With r2SCAN+rVV10, we obtain for HgSc2F6 [Fd-3m] a formation energy of -3.7 eV per atom.

With r2SCAN meta-GGA, we obtain for Nb2Co2Sn [P4/mbm] a magnetic moment of 0.0 μB per atom.

Calculations on W3CaLi4O12 [P2/c, No. 13] with r2SCAN meta-GGA yield a mean surface energy of the equilibrium shape of 0.47 J/m², a share of the equilibrium shape on its main form of face of 58 %, a flatness of the equilibrium shape of 1.83, an elongation of the equilibrium shape of 1.06, a sphericity of the equilibrium shape of 0.83 and a formation energy of a 5 nm particle of -2.484 eV per atom.

With r2SCAN+rVV10, we obtain for Ta24Li5Se49 [P3m1, No. 156] a formation energy of -1.0 eV per atom.

Calculations on GaAgSeS [Cc, No. 9] with HSE06 hybrid DFT yield a magnetic moment of 0.0 μB per atom.

With r2SCAN meta-GGA, we obtain for AuAgRaGeS4 [P21212, No. 18] a density of 5.99 g/cm³, an energy above competing phases of -12 meV/atom and a cohesive energy of 3.81 eV/atom.

Calculations on AlIn3O6 [Pna21, No. 33] with r2SCAN meta-GGA yield a volume of 12 Å³ per atom.

With r2SCAN+U, we obtain for W4Sn4O17 [P1, No. 1] a magnetic moment of 0.0 μB per atom.

With r2SCAN meta-GGA, we obtain for the (010) surface of forsterite (Mg2SiO4) [Pnma] an adsorption energy of whole CH4 in r2SCAN of -0.34 eV.

With r2SCAN meta-GGA, we obtain for Mo2W4AcN9 [Amm2, No. 38] a bulk modulus of 226 GPa.

Calculations on Hf9Si8N16 [P63/mcm, No. 193] with r2SCAN meta-GGA yield a formation energy of -1.4 eV per atom.

With G0W0 with spin-orbit coupling, we obtain for NaLa(O2)2 [Pc] a calculated band gap of 6.3 eV.

Calculations on Tc2Pb5O12 [C2/c, No. 15] with r2SCAN meta-GGA yield a mean surface energy of the equilibrium shape of 0.19 J/m², a share of the equilibrium shape on its main form of face of 62 %, a flatness of the equilibrium shape of 1.6, an elongation of the equilibrium shape of 1.36 and a formation energy of a 5 nm particle of -1.380 eV per atom.

With the study of doping limits (r2SCAN, against HSE06's band edges), we obtain for Bi2O3 [P-421c] a n-type doping limit below the conduction-band bottom of 0.03 eV.

With r2SCAN+U, we obtain for V5CrMg24O30 [P-1, No. 2] a volume of 10 Å³ per atom.

With r2SCAN meta-GGA, we obtain for the (010) facet of Zr3Th7O20 [P-1, No. 2] a surface energy of 1.2 J/m².